tetragonal NbTaAl2Pb4O12 (space group I4/mmm) by DFT-PBE → cell parameter a 5.636 Å, c 15.80 Å